Computed values

formula	case	functional	remark	result
bcc Mo(110)/TaN(111)/bcc Mo(110) junction with 15 atomic layers of Ta-terminated rock-salt TaN	layers named in order from the bottom, domain matching 6:5:6 in surface cells, strain within 0.9%, close-packed rows offset in azimuth by 19° then 19° relative to the preceding layer	r²SCAN	an idealized interface; a layer is distorted or partly rebuilt	interlayer spacing between the lower Mo and the TaN 2.39 angstrom; nearest-neighbour Mo–N spacing (minimum) between the underlying Mo and the TaN 3.74 angstrom; nearest-neighbour Mo–Ta spacing (minimum) between the underlying Mo and the TaN 2.63 angstrom
the Ta-terminated rock-salt TaN(111) / C11b MoSi2(110) junction	listed from the bottom up, matched at 7:3 surface cells, strained by up to 2.6%, each crystal's close-packed rows turned from the last one's by 19°	r²SCAN	an idealized interface	interlayer spacing (between the lower TaN and the upper MoSi2) 2.32 Å; minimum distance between N in the bottom TaN layer and Si in the top MoSi2 layer 3.58 angstrom; minimum distance between N in the bottom TaN layer and Mo in the top MoSi2 layer 3.67 angstrom; minimum distance between Ta in the bottom TaN layer and Si in the top MoSi2 layer 2.48 angstrom; minimum distance between Ta in the bottom TaN layer and Mo in the top MoSi2 layer 2.66 angstrom
fcc Cu(111)/N-terminated rocksalt TiN(111)/fcc Cu(111) heterostructure with a TiN thickness of 11 atomic planes	lowest layer named first, shared in-plane supercell holding 13:9:13 surface cells, peak strain 1%, angle between close-packed rows across the lower interface 14°, across the upper 14°, metal on both sides oriented alike	r²SCAN	an idealized interface	interplanar separation across the TiN/upper Cu interface 1.76 angstrom; closest N-Cu approach between the TiN and the upper Cu 1.91 angstrom; closest Ti-Cu approach between the TiN and the upper Cu 2.78 angstrom
fcc Rh(111)/N-terminated rocksalt TiN(111)/fcc Rh(111) heterostructure with a TiN thickness of 11 atomic planes	stacking sequence from the bottom, 9:7:9 surface-cell match, coherency strain at most 1.2%, relative azimuthal rotation of close-packed rows between neighbours 19° then 19°, twin relationship between the leads	r²SCAN	an idealized interface	interlayer spacing between the lower Rh and the TiN 1.88 angstrom; nearest-neighbour Rh–N spacing (minimum) between the underlying Rh and the TiN 1.98 angstrom; nearest-neighbour Rh–Ti spacing (minimum) between the underlying Rh and the TiN 2.92 angstrom
fcc Cu(111) / one sheet of graphene / hcp Ru(0001) junction	bottom first, surface-cell ratio 16:16:13, strained no more than 1.8%, each crystal rotated 0° then 14° from the previous one measured between close-packed rows, zigzag rows of the sheet	r²SCAN+rVV10	an idealized interface	interlayer spacing (between the graphene and the upper Ru) 2.37 Å; shortest C-Ru distance (between the graphene and the upper Ru) 2.21 Å
bcc Mo(110) / MnP-type PdSi(010) junction	stacking from bottom to top, 15:3 coincidence cell, strain ≤ 2.6%, close-packed rows rotated by 2° from one crystal to the next	r²SCAN	an idealized interface	d_⊥ between lower Mo and upper PdSi 2.29 angstrom; closest Mo–Si contact across the lower Mo/upper PdSi interface 2.48 angstrom; closest Mo–Pd contact across the lower Mo/upper PdSi interface 2.78 angstrom
B1 TiN (001)–FCC Al (111) contact	bottom → top, 10:12 surface cells, ε_max = 3%, close-packed rows ∥	r²SCAN	an idealized interface	interlayer spacing (between the lower TiN and the upper Al) 2.06 Å; shortest N–Al distance across the interface between the lower TiN and upper Al slabs 1.99 angstrom; shortest Ti–Al distance across the interface between the lower TiN and upper Al slabs 2.89 angstrom
interface of fcc Cu and C11b MoSi2 with Cu(111) ∥ MoSi2(110)	bottom → top, 3:1 surface cells, ε_max = 1.7%, close-packed rows ∥	r²SCAN	an idealized interface	d_⊥ between lower Cu and upper MoSi2 2.14 angstrom; closest Cu–Si contact across the lower Cu/upper MoSi2 interface 2.55 angstrom; closest Cu–Mo contact across the lower Cu/upper MoSi2 interface 2.69 angstrom
the fcc Rh(111) / 11 atomic planes of Ta-terminated rock-salt TaN(111) / fcc Rh(111) junction	listed from the bottom up, matched at 4:3:4 surface cells, strained by up to 0.1%, each crystal's close-packed rows turned from the last one's by 30° then 30°, the two leads twinned	r²SCAN	an idealized interface; a lower structure may exist	interplanar separation across the TaN/upper Rh interface 2.16 angstrom; closest N-Rh approach between the TaN and the upper Rh 3.52 angstrom; closest Ta-Rh approach between the TaN and the upper Rh 2.41 angstrom
L12 Al3Sc(111) / 3 atomic planes of Ta-terminated rock-salt TaN(111) / L12 Al3Sc(111) junction	lowest layer named first, shared in-plane supercell holding 4:13:4 surface cells, peak strain 2.1%, angle between close-packed rows across the lower interface 14°, across the upper 14°, metal on both sides oriented alike	r²SCAN	an idealized interface	perpendicular distance from the topmost atomic plane of the lower Al3Sc to the lowest atomic plane of TaN 2.41 angstrom; minimum Al-N distance at the interface between the lower Al3Sc and the TaN 3.58 angstrom; minimum Al-Ta distance at the interface between the lower Al3Sc and the TaN 2.65 angstrom; minimum Sc-N distance at the interface between the lower Al3Sc and the TaN 3.77 angstrom; minimum Sc-Ta distance at the interface between the lower Al3Sc and the TaN 2.84 angstrom
the bcc W(110) / Os2Al3-type Ru2Al3(110) junction	listed from the bottom up, matched at 13:3 surface cells, strained by up to 2%, each crystal's close-packed rows turned from the last one's by 1°	r²SCAN	an idealized interface	d_⊥ between lower W and upper Ru2Al3 2.31 angstrom; closest W–Al contact across the lower W/upper Ru2Al3 interface 2.67 angstrom; closest W–Ru contact across the lower W/upper Ru2Al3 interface 2.57 angstrom
bcc Mo(110) / Ta-terminated CuAl2-type Ta2Si(110) junction	stacking from bottom to top, 10:3 coincidence cell, strain ≤ 2%, close-packed rows rotated by 1° from one crystal to the next	r²SCAN	an idealized interface	d_⊥ between lower Mo and upper Ta2Si 1.04 angstrom; closest Mo–Si contact across the lower Mo/upper Ta2Si interface 2.46 angstrom; closest Mo–Ta contact across the lower Mo/upper Ta2Si interface 3.02 angstrom
the bcc W(110) / 4 atomic planes of bcc Ta(110) / fcc Cu(111) junction	listed from the bottom up, matched at 7:7:9 surface cells, strained by up to 3.8%, each crystal's close-packed rows turned from the last one's by 0° then 6°	r²SCAN	an idealized interface	plane-to-plane distance from the lowest tantalum layer to the tungsten layer directly beneath it 2.30 angstrom; minimum W-Ta distance between the bottom W layer and the Ta layer 2.80 angstrom
the CsCl-type RuAl(110) / 4 atomic planes of Mo2N (fcc metal with ordered N in half of its octahedral holes)(001) / CsCl-type RuAl(110) junction	listed from the bottom up, matched at 7:5:7 surface cells, strained by up to 1.2%, each crystal's close-packed rows turned from the last one's by 9° then 9°	r²SCAN	an idealized interface	perpendicular distance from the topmost atomic plane of the lower RuAl to the lowest atomic plane of Mo2N 2.28 angstrom; minimum Al-N distance at the interface between the lower RuAl and the Mo2N 3.36 angstrom; minimum Al-Mo distance at the interface between the lower RuAl and the Mo2N 2.55 angstrom; minimum Ru-N distance at the interface between the lower RuAl and the Mo2N 2.13 angstrom; minimum Ru-Mo distance at the interface between the lower RuAl and the Mo2N 2.28 angstrom
hcp Ru(0001) / 7 atomic planes of N-terminated rock-salt TiN(111) / bcc Mo(110) junction	layers named in order from the bottom, domain matching 15:12:14 in surface cells, strain within 3.8%, close-packed rows offset in azimuth by 19° then 0° relative to the preceding layer	r²SCAN	an idealized interface	interplanar separation across the TiN/upper Mo interface 1.22 angstrom; closest N-Mo approach between the TiN and the upper Mo 2.09 angstrom; closest Ti-Mo approach between the TiN and the upper Mo 2.87 angstrom
the D513 Ni2Al3(11-20) / 7 atomic planes of Ta-terminated rock-salt TaN(111) / D513 Ni2Al3(11-20) junction	listed from the bottom up, matched at 4:16:4 surface cells, strained by up to 2.1%, close-packed rows parallel	r²SCAN	an idealized interface	interlayer distance between TaN and the upper Ni2Al3 2.19 angstrom; closest N-Al approach between the TaN and the upper Ni2Al3 3.53 angstrom; closest N-Ni approach between the TaN and the upper Ni2Al3 3.32 angstrom; closest Ta-Al approach between the TaN and the upper Ni2Al3 2.64 angstrom; closest Ta-Ni approach between the TaN and the upper Ni2Al3 2.51 angstrom
the Al-terminated θ-CuAl2(110) / CsCl-type IrAl(110) junction	listed from the bottom up, matched at 5:8 surface cells, strained by up to 0.1%, each crystal's close-packed rows turned from the last one's by 22°	r²SCAN	an idealized interface; a lower structure may exist	interlayer spacing (between the lower CuAl2 and the upper IrAl) 2.23 Å; shortest Al-Al distance (between the lower CuAl2 and the upper IrAl) 2.74 Å; minimum distance between Al in the bottom CuAl2 layer and Ir in the top IrAl layer 2.48 angstrom; minimum distance between Cu in the bottom CuAl2 layer and Al in the top IrAl layer 2.46 angstrom; minimum distance between Cu in the bottom CuAl2 layer and Ir in the top IrAl layer 2.82 angstrom
the bcc Mo(110) / one sheet of graphene / CsCl-type NiAl(110) junction	listed from the bottom up, matched at 19:26:12 surface cells, strained by up to 2.5%, each crystal's close-packed rows turned from the last one's by 5° then 8°, taking the sheet's zigzag rows	r²SCAN+rVV10	an idealized interface	interlayer spacing (between the lower Mo and the graphene) 2.28 Å; shortest Mo-C distance (between the lower Mo and the graphene) 2.24 Å
bcc W(110) / 4 atomic planes of hcp Ti(0001) / hcp Ru(0001) junction	layers named in order from the bottom, domain matching 10:9:12 in surface cells, strain within 3.8%, close-packed rows offset in azimuth by 0° then 29° relative to the preceding layer	r²SCAN	an idealized interface	plane-to-plane distance from the lowest titanium layer to the tungsten layer directly beneath it 2.25 angstrom; minimum W-Ti distance between the bottom W layer and the Ti layer 2.64 angstrom
fcc Rh(111) / Si-terminated fluorite CoSi2(111) junction	stacking from bottom to top, 13:7 coincidence cell, strain ≤ 1.3%, close-packed rows rotated by 5° from one crystal to the next	r²SCAN	an idealized interface	d_⊥ between lower Rh and upper CoSi2 1.34 angstrom; closest Rh–Si contact across the lower Rh/upper CoSi2 interface 2.29 angstrom; closest Rh–Co contact across the lower Rh/upper CoSi2 interface 2.56 angstrom
rock-salt TaC(001) / hcp Ru(0001) junction	stacking from bottom to top, 3:5 coincidence cell, strain ≤ 2.5%, close-packed rows rotated by 14° from one crystal to the next	r²SCAN	an idealized interface	interlayer spacing (between the lower TaC and the upper Ru) 2.21 Å; shortest C–Ru distance across the interface between the lower TaC and upper Ru slabs 2.13 angstrom; shortest Ta–Ru distance across the interface between the lower TaC and upper Ru slabs 2.55 angstrom
the C54 TiSi2(001) / one sheet of h-BN / C54 TiSi2(001) junction	listed from the bottom up, matched at 1:4:1 surface cells, strained by up to 2.8%, each crystal's close-packed rows turned from the last one's by 29° then 29°, with a the shortest axis and c the longest, taking the sheet's zigzag rows	r²SCAN+rVV10	an idealized interface	interlayer spacing (between the lower TiSi2 and the h-BN) 2.98 Å; shortest Si-B distance (between the lower TiSi2 and the h-BN) 3.06 Å; shortest Si-N distance (between the lower TiSi2 and the h-BN) 3.33 Å; shortest Ti-B distance (between the lower TiSi2 and the h-BN) 3.22 Å; shortest Ti-N distance (between the lower TiSi2 and the h-BN) 2.63 Å
CsCl-type RhAl(110)–rock-salt TaN(111)–CsCl-type RhAl(110) trilayer with 7 atomic planes of Ta-terminated TaN	layers named in order from the bottom, domain matching 8:12:8 in surface cells, strain within 2.9%, close-packed rows offset in azimuth by 7° then 7° relative to the preceding layer	r²SCAN	an idealized interface; a layer is distorted or partly rebuilt	interlayer distance between TaN and the upper RhAl 2.37 angstrom; closest N-Al approach between the TaN and the upper RhAl 3.77 angstrom; closest N-Rh approach between the TaN and the upper RhAl 3.52 angstrom; closest Ta-Al approach between the TaN and the upper RhAl 2.69 angstrom; closest Ta-Rh approach between the TaN and the upper RhAl 2.53 angstrom
fcc Ir(111) / 7 atomic planes of Ta-terminated WC-type TaN(0001) / fcc Ir(111) junction	stacking sequence from the bottom, 16:13:16 surface-cell match, coherency strain at most 1.8%, relative azimuthal rotation of close-packed rows between neighbours 14° then 14°, twin relationship between the leads	r²SCAN	an idealized interface	interlayer spacing between the lower Ir and the TaN 2.28 angstrom; nearest-neighbour Ir–N spacing (minimum) between the underlying Ir and the TaN 3.65 angstrom; nearest-neighbour Ir–Ta spacing (minimum) between the underlying Ir and the TaN 2.51 angstrom